We ran LAK on r2SCAN geometries on an O atom (bonded to 2 Ga and 1 Zn at 1.88 to 2.03 Å) in amorphous Ga-Zn oxide (Ga:Zn = 1:1) (defect-free, quenched sample 7) (remark: such values missed their lab check; a learned potential made the glass) and found that its ¹⁷O C_Q is 5.86 MHz.
We ran HSE06 on r2SCAN geometries on an O atom (bonded to 3 In and 1 Ga; 3.32 Å from the defect) at interstitial H (charge -1; as H on metal; nearest metals Ga at 1.8 Å, In at 1.9 Å, Ga at 2.5 Å, Ga at 2.9 Å and Ga at 3.1 Å) in amorphous In-Ga mixed oxide with a molar In-to-Ga ratio of 2:1 (remark: such values missed their lab check; a learned potential made the glass; usually not the lowest form at this charge) and found that its ¹⁷O C_Q is 3.93 MHz.
We ran HSE06 on r2SCAN geometries on an O atom (bonded to 3 Ga and 1 Zn; 3.47 Å from the defect) at an O vacancy holding two H (charge +2; as one H on metal and a hydroxyl; the missing O was bonded to 3 Ga; nearest metals Ga at 1.8 Å, Ga at 1.8 Å, Ga at 2.5 Å, Ga at 3.3 Å and Ga at 3.4 Å) in amorphous Ga-Zn oxide (Ga:Zn = 5:1) (remark: such values missed their lab check; a learned potential made the glass) and found that its ¹⁷O C_Q is -3.13 MHz.
We ran r2SCAN with semicore states on an O atom (bonded to 4 In at 2.13 to 2.35 Å) in amorphous oxide with a metal composition of In:Ga:Zn = 10:1:1 (pristine, quenched model 6) (remark: such values missed their lab check; a learned potential made the glass; the sign means little, as η is near 1) and found that its ¹⁷O C_Q is -3.57 MHz.
We ran DFT (r2SCAN) on an O atom (bonded to 3 Ga; 3.07 Å from the defect) at an O vacancy holding one H (charge +1; as H on metal; the missing O was bonded to 3 Ga; nearest metals Ga at 1.9 Å, Ga at 1.9 Å, Ga at 2.2 Å, Ga at 3.2 Å and Ga at 3.4 Å) in am-Ga₂O₃ (remark: such values missed their lab check; a learned potential made the glass) and found that its ¹⁷O C_Q is 4.89 MHz and its EFG asymmetry parameter η is 0.43.
We ran LAK on r2SCAN geometries on an O atom (neighbours Zn at 1.90 Å (which has 4 O), Zn at 1.94 Å (4 O), Zn at 1.98 Å (4 O), Zn at 2.25 Å (5 O); 2.56 Å from the defect) at interstitial H (charge -1; as H on metal; nearest metals In at 1.8 Å, Zn at 2.5 Å, Zn at 2.6 Å, Zn at 2.7 Å and Zn at 3.2 Å) in amorphous In-Zn oxide (In:Zn = 1:3) (remark: such values missed their lab check; a learned potential made the glass; usually not the lowest form at this charge) and found that its ¹⁷O C_Q is 2.49 MHz and its EFG asymmetry parameter η is 0.77.
When an O atom (neighbours In at 2.10 Å (which has 5 O), In at 2.16 Å (5 O), In at 2.20 Å (5 O), In at 2.62 Å (6 O); 2.66 Å from the defect) at an O vacancy holding one H (charge +1; as H on metal; the missing O was bonded to 2 In and 2 Zn; nearest metals Zn at 2.0 Å, In at 2.1 Å, Zn at 2.1 Å, In at 2.5 Å and Zn at 2.9 Å) in amorphous In-Zn oxide (In:Zn = 1:2) is calculated with HSE06 on r2SCAN geometries (remark: such values missed their lab check; a learned potential made the glass), the ¹⁷O C_Q is -1.91 MHz and the EFG asymmetry parameter η is 0.66.
We ran r2SCAN with semicore states on an O atom (bonded to 2 In and 2 Ga at 1.83 to 2.22 Å) in amorphous In-Ga-Zn oxide (In:Ga:Zn = 3:2:1) (defect-free, quenched sample 5) (remark: such values missed their lab check; a learned potential made the glass) and found that its ¹⁷O C_Q is -3.01 MHz.
We ran HSE06 on r2SCAN geometries on an O atom (neighbours Ga at 1.83 Å (which has 5 O), Ga at 1.89 Å (5 O), Zn at 1.98 Å (4 O); 2.36 Å from the defect) at an O vacancy with one H 2.3 Å away (charge -1; as H on metal; the missing O was bonded to 1 In, 2 Ga and 1 Zn; the metals nearest to the vacant site are Ga at 1.6 Å, In at 1.7 Å, Ga at 2.5 Å, Zn at 2.6 Å and In at 3.7 Å) in amorphous In-Ga-Zn oxide (In:Ga:Zn = 1:2:1) (remark: such values missed their lab check; a learned potential made the glass; metals trap two of the electrons, and in HSE06 such forms are almost never as stable as charge +1) and found that its ¹⁷O C_Q is 4.70 MHz and its EFG asymmetry parameter η is 0.37.
When an O atom (bonded to 3 Ga; 3.00 Å from the defect) at interstitial H (charge -1; as a hydroxyl; nearest metals Ga at 2.6 Å, In at 2.7 Å, Ga at 2.8 Å, Ga at 2.9 Å and Ga at 3.2 Å) in amorphous In-Ga mixed oxide with a molar In-to-Ga ratio of 1:5 is calculated with HSE06 on r2SCAN geometries (remark: such values missed their lab check; a learned potential made the glass; metals trap two of the electrons, and in HSE06 such forms are almost never as stable as charge +1; includes a lasting rearrangement of the glass), the ¹⁷O C_Q is 4.99 MHz.
When an O atom (bonded to 4 In at 2.06 to 2.63 Å) in amorphous In-Zn mixed oxide with a molar In-to-Zn ratio of 5:1 (pristine, quenched model 3) is calculated with r2SCAN with semicore states (remark: such values missed their lab check; a learned potential made the glass), the ¹⁷O C_Q is 1.64 MHz.
We ran LAK on r2SCAN geometries on an O atom (neighbours Ga at 1.89 Å (which has 4 O), Ga at 1.91 Å (5 O), Ga at 1.98 Å (5 O), Zn at 2.12 Å (4 O); 3.74 Å from the defect) at an O vacancy (charge +2; the missing O was bonded to 2 Ga and 1 Zn; nearest metals Zn at 2.2 Å, Ga at 2.9 Å, Ga at 3.4 Å, Ga at 3.4 Å and Zn at 3.4 Å) in amorphous Ga-Zn mixed oxide with a molar Ga-to-Zn ratio of 2:1 (remark: such values missed their lab check; a learned potential made the glass; includes a lasting rearrangement of the glass) and found that its ¹⁷O C_Q is 3.36 MHz and its EFG asymmetry parameter η is 0.32.
When an O atom (bonded to 1 In and 2 Ga at 1.84 to 2.07 Å) in amorphous In-Ga-Zn oxide (In:Ga:Zn = 2:3:1) (defect-free, quenched sample 7) is calculated with r2SCAN with semicore states (remark: such values missed their lab check; a learned potential made the glass), the ¹⁷O C_Q is 5.73 MHz.
We ran LAK on r2SCAN geometries on an O atom (bonded to 4 Zn; 3.95 Å from the defect) at interstitial H (charge +1; as a hydroxyl; nearest metals Zn at 2.4 Å, Zn at 2.4 Å, Zn at 2.4 Å, Ga at 2.6 Å and Zn at 2.8 Å) in amorphous Ga-Zn mixed oxide with a molar Ga-to-Zn ratio of 1:2 (remark: such values missed their lab check; a learned potential made the glass; includes a lasting rearrangement of the glass) and found that its ¹⁷O C_Q is 1.77 MHz.
We ran HSE06 on r2SCAN geometries on an O atom (bonded to 1 In, 1 Ga and 1 Zn; 2.66 Å from the defect) at an O vacancy (charge +2; the missing O was bonded to 2 In and 1 Zn; nearest metals In at 2.3 Å, Zn at 2.4 Å, In at 2.6 Å, Zn at 2.9 Å and In at 3.1 Å) in amorphous oxide with a metal composition of In:Ga:Zn = 4:1:1 (remark: such values missed their lab check; a learned potential made the glass) and found that its ¹⁷O C_Q is 5.34 MHz.
We ran LAK on r2SCAN geometries on an O atom (bonded to 4 Zn; 3.73 Å from the defect) at an O vacancy holding one H (charge +1; as H on metal; the missing O was bonded to 4 Zn; nearest metals Zn at 1.8 Å, Zn at 1.9 Å, Zn at 2.6 Å, Zn at 2.7 Å and Zn at 3.1 Å) in amorphous Ga-Zn mixed oxide with a molar Ga-to-Zn ratio of 1:5 (remark: such values missed their lab check; a learned potential made the glass) and found that its ¹⁷O C_Q is -2.37 MHz.
When an O atom (bonded to 4 In; 3.61 Å from the defect) at an O vacancy (charge 0; the missing O was bonded to 3 In; nearest metals In at 1.7 Å, In at 1.9 Å, In at 2.0 Å, In at 3.6 Å and Zn at 3.7 Å) in amorphous oxide with a metal composition of In:Ga:Zn = 3:1:1 is calculated with DFT (r2SCAN) (remark: such values missed their lab check; a learned potential made the glass; the sign means little, as η is near 1), the ¹⁷O C_Q is 1.56 MHz and the EFG asymmetry parameter η is 1.
When an O atom (bonded to 3 Ga at 1.83 to 1.97 Å) (the lower in coupling of 2 such) in amorphous oxide with a metal composition of In:Ga:Zn = 1:4:1 (pristine, quenched model 7) is calculated with LAK on r2SCAN geometries (remark: such values missed their lab check; a learned potential made the glass), the ¹⁷O C_Q is 3.61 MHz.
When an O atom (bonded to 1 In and 3 Zn; 3.10 Å from the defect) at an O vacancy holding one H (charge -1; as H on metal; the missing O was bonded to 2 In and 2 Zn; nearest metals Zn at 1.8 Å, In at 1.8 Å, Zn at 2.3 Å, In at 2.3 Å and Zn at 3.3 Å) in amorphous In-Zn mixed oxide with a molar In-to-Zn ratio of 2:1 is calculated with LAK on r2SCAN geometries (remark: such values missed their lab check; a learned potential made the glass; the structure isn't a minimum in HSE06; it may ionize in a larger cell; metals trap two of the electrons, and in HSE06 such forms are almost never as stable as charge +1; the sign means little, as η is near 1), the ¹⁷O C_Q is -2.10 MHz.
When an O atom (bonded to 3 Ga; 3.18 Å from the defect) at an O vacancy with two H 3.5 and 4.1 Å away (charge 0; as two H on metals; the missing O was bonded to 1 In and 2 Ga; the metals nearest to the vacant site are Ga at 2.0 Å, In at 2.0 Å, Ga at 2.3 Å, In at 3.0 Å and In at 3.5 Å) in amorphous In-Ga mixed oxide with a molar In-to-Ga ratio of 1:2 is calculated with LAK on r2SCAN geometries (remark: such values missed their lab check; a learned potential made the glass), the ¹⁷O C_Q is 6.04 MHz.
We ran HSE06 on r2SCAN geometries on an O atom (bonded to 2 In and 2 Zn; 3.15 Å from the defect) at an O vacancy holding one H (charge -1; as H on metal; the missing O was bonded to 3 In and 1 Zn; nearest metals In at 2.0 Å, In at 2.0 Å, Zn at 2.3 Å, In at 2.5 Å and In at 3.7 Å) in amorphous In-Ga-Zn oxide (In:Ga:Zn = 5:1:3) (remark: such values missed their lab check; a learned potential made the glass; it may ionize in a larger cell; metals trap two of the electrons, and in HSE06 such forms are almost never as stable as charge +1; the sign means little, as η is near 1) and found that its ¹⁷O C_Q is -2.74 MHz.
When an O atom (bonded to 2 In, 1 Ga and 1 Zn; 3.94 Å from the defect) at an O vacancy (charge 0; the missing O was bonded to 3 In; nearest metals In at 1.9 Å, In at 1.9 Å, In at 2.3 Å, Zn at 3.5 Å and Zn at 3.5 Å) in amorphous In-Ga-Zn oxide (In:Ga:Zn = 3:1:2) is calculated with LAK on r2SCAN geometries (remark: such values missed their lab check; a learned potential made the glass; the sign means little, as η is near 1), the ¹⁷O C_Q is 3.96 MHz.
When an O atom (bonded to 4 Zn; 2.61 Å from the defect) at an O vacancy holding one H (charge +1; as H on metal; the missing O was bonded to 4 Zn; nearest metals Zn at 1.9 Å, Zn at 2.0 Å, Zn at 2.2 Å, Zn at 2.3 Å and Zn at 2.7 Å) in amorphous In-Zn mixed oxide with a molar In-to-Zn ratio of 1:5 is calculated with LAK on r2SCAN geometries (remark: such values missed their lab check; a learned potential made the glass), the ¹⁷O C_Q is -3.10 MHz.
When an O atom (bonded to 2 In and 2 Ga at 1.88 to 2.29 Å) in amorphous In-Ga mixed oxide with a molar In-to-Ga ratio of 3:1 (pristine, quenched model 6) is calculated with LAK on r2SCAN geometries (remark: such values missed their lab check; a learned potential made the glass; the sign means little, as η is near 1), the ¹⁷O C_Q is -2.62 MHz.